Computed values

Calculations on KO$_3$Te (Fm-3m) (gap: G0W0) with G0W0@r2SCAN yield a theoretical E$_g$^dir (G0W0, no excitonic effects) of 2.22 eV. With G0W0@r2SCAN, we obtain for Rb3NaEr2(IO3)F9 (R3m) (gap: G0W0) (remark: 4f levels left out) a theoretical E$_g$^dir (G0W0, no excitonic effects) of 8.33 eV. With G0W0@r2SCAN, we obtain for Zn(C$_2$H$_3$O$_2$)$_2$·2H$_2$O (C2/c) (gap: G0W0) a theoretical E$_g$^dir (G0W0, no excitonic effects) of 8.76 eV. With G0W0@r2SCAN, we obtain for CaNa$_2$Nb$_4$O$_8$ (P-62m) (gap: G0W0) a theoretical E$_g$^dir (G0W0, no excitonic effects) of 2.43 eV.